First-principles data

HSE06 hybrid DFT gives Sr3PdGa3 (space group P-1) a mean density of states in a window of roughly ±0.4 eV centred on EF of 0.566 states/eV per atom.
r2SCAN meta-GGA gives Au substituting for Pd (next to 8 Pd and 4 Sc) in LaScPd6 (space group P4/mmm) (1 in 24) a mean density of states in a window of roughly ±0.4 eV centred on EF of 0.324 states/eV per atom.
r2SCAN+SOC gives Sc-site Mg (Mg_Sc) in ScRh3B4 (space group #176) (substituted fraction x = 1/4) a mean density of states in a window of roughly ±0.4 eV centred on EF of 0.202 states/eV per atom.
r2SCAN+SOC gives a neutral Zr-on-Mo antisite defect (Zr_Mo) in HfZrMoN3 (space group #186) (simulation box of 48 atoms) a mean density of states in a window of roughly ±0.4 eV centred on EF of 0.405 states/eV per atom.
MS0 predicts that a neutral Al-on-Co antisite in CoAl11 (space group P-3m1) (48-atom cell) has a mean density of states in a window of roughly ±0.4 eV centred on EF of 0.401 states/eV per atom, an electron spin polarization in an energy window around EF of -0.47 % and a maximum local spin moment of 0.767 μB.
OFR2 predicts that Co-site Au (Au_Co) (site 1 of 4) in Co4Si5 (space group #11) (substituted fraction x = 1/16) has a mean density of states in a window of roughly ±0.4 eV centred on EF of 0.271 states/eV per atom.
TM predicts that fluorite-type PtSn2 (space group Fm-3m) has a mean density of states in a window of roughly ±0.4 eV centred on EF of 0.375 states/eV per atom.
TM predicts that V3Cr5 (space group Cmmm) has a mean density of states in a window of roughly ±0.4 eV centred on EF of 0.799 states/eV per atom.
r2SCAN meta-GGA gives a neutral Ir vacancy (V_Ir) in Ca3Ir2Ga (space group #167) (simulation box of 24 atoms) a mean density of states in a window of roughly ±0.4 eV centred on EF of 0.523 states/eV per atom.
DFT-LDA gives Cs2HgF5 (space group #123) a mean density of states in a window of roughly ±0.4 eV centred on EF of 0.433 states/eV per atom.
OFR2 gives Sc3InC (space group #166) (remark: doubtful: the average over energy may be far from the value at the Fermi level itself, and can even change the other way) a mean density of states in a window of roughly ±0.4 eV centred on EF of 0.248 states/eV per atom.
HSEsol predicts that a neutral Au vacancy (V_Au) (10-fold site) in Au6Cu (space group #123) (simulation box of 28 atoms) has a mean density of states in a window of roughly ±0.4 eV centred on EF of 0.234 states/eV per atom.
r2SCAN meta-GGA gives Hf-site Re (Re_Hf) in Hf2Ge (space group #140) (substituted fraction x = 1/16) a mean density of states in a window of roughly ±0.4 eV centred on EF of 0.407 states/eV per atom.
HSE06 hybrid DFT predicts that a neutral S vacancy (V_S) in Pd3In2S2 (space group #166) (simulation box of 28 atoms) has a mean density of states in a window of roughly ±0.4 eV centred on EF of 0.333 states/eV per atom.
HSE06 hybrid DFT predicts that Sr2CaPt6PdB2 (space group #2) has a mean density of states in a window of roughly ±0.4 eV centred on EF of 0.175 states/eV per atom.
r2SCAN meta-GGA predicts that AuInSn (space group #186) has a mean density of states in a window of roughly ±0.4 eV centred on EF of 0.391 states/eV per atom.
HSE06 hybrid DFT gives vanadium-site Na (Na_V) in A15 V3Pd (space group #223) (substituted fraction x = 1/24) a mean density of states in a window of roughly ±0.4 eV centred on EF of 0.783 states/eV per atom.
BLYP predicts that a neutral Co-on-Ti antisite defect (Co_Ti) in G-phase Ti6Co7Al16 (simulation box of 29 atoms) has a mean density of states in a window of roughly ±0.4 eV centred on EF of 0.567 states/eV per atom.
optB88-vdW gives Cu-site Mn (Mn_Cu) in YCuBC (space group #129) (substituted fraction x = 1/8) a mean density of states in a window of roughly ±0.4 eV centred on EF of 0.291 states/eV per atom.
SCAN+rVV10 predicts that a neutral P-on-Mn antisite in MnPdP (space group P31m) (27-atom cell) has a mean density of states in a window of roughly ±0.4 eV centred on EF of 0.524 states/eV per atom, an electron spin polarization in an energy window around EF of -14.71 %, a total spin moment per cell of 21.68 μB and a maximum local spin moment of 3.245 μB.
r2SCAN+rVV10+SOC gives Se substituting for P in YPt3P (space group Pm) (1 in 6) a mean density of states in a window of roughly ±0.4 eV centred on EF of 0.455 states/eV per atom.
HSE12s predicts that In3Sn5 (space group Pmmm) has a mean density of states in a window of roughly ±0.4 eV centred on EF of 0.475 states/eV per atom.
DFT (PBEsol) gives Hf8PtAu15Al8 (space group #216) (remark: doubtful) a mean density of states in a window of roughly ±0.4 eV centred on EF of 0.275 states/eV per atom.
r2SCAN meta-GGA predicts that a neutral As vacancy (V_As) in BaPd2PAs (space group #139) (simulation box of 30 atoms) has a mean density of states in a window of roughly ±0.4 eV centred on EF of 0.357 states/eV per atom.
r2SCAN meta-GGA predicts that a neutral Ga-on-Mo antisite defect (Ga_Mo) (site 3 of 3) in TiMo3Ga2C2 (space group #156) (simulation box of 32 atoms) has a mean density of states in a window of roughly ±0.4 eV centred on EF of 0.460 states/eV per atom.
DFT (PBEsol) predicts that Os substituting for Fe in FeSi (space group Pm-3m) (12.5% Os) has a mean density of states in a window of roughly ±0.4 eV centred on EF of 0.434 states/eV per atom.
r2SCAN+SOC predicts that Hf2Zn3In (space group #69) has a mean density of states in a window of roughly ±0.4 eV centred on EF of 0.436 states/eV per atom.
r2SCAN+D4 predicts that a neutral Zn vacancy (V_Zn) (site 2 of 2) in AgCuZn2 (space group #119) (simulation box of 36 atoms) has a mean density of states in a window of roughly ±0.4 eV centred on EF of 0.239 states/eV per atom.
r2SCAN+SOC predicts that HfInN2 (space group #129) has a mean density of states in a window of roughly ±0.4 eV centred on EF of 0.168 states/eV per atom.
r2SCAN meta-GGA predicts that S-site O (O_S) (3-fold site) in lacunar spinel V4AlS8 (space group #216) (x_O = 12.5%) (remark: doubtful: the average over energy may be far from the value at the Fermi level itself, and can even change the other way) has a mean density of states in a window of roughly ±0.4 eV centred on EF of 0.257 states/eV per atom and an electron spin polarization in an energy window around EF of 3.92 %.
DFT (PBEsol) predicts that Ta2Pt2SiGe (space group Pm) has a mean density of states in a window of roughly ±0.4 eV centred on EF of 0.335 states/eV per atom, a G_Hill of 83.61 GPa, a polycrystalline Young's modulus (Hill) of 221.5 GPa, an alloy formation enthalpy from the P21/m parent compounds TaPtGe and TaPtSi of 8.126 meV atom⁻¹, a Poisson's ratio (Hill) of 0.325 and a longitudinal sound velocity vl (polycrystalline) of 4.604 km s⁻¹.
DFT (PBEsol) gives a neutral Ba interstitial (Ba_i) in BaPtPdIn2 (space group #129) (simulation box of 30 atoms) a mean density of states in a window of roughly ±0.4 eV centred on EF of 0.521 states/eV per atom.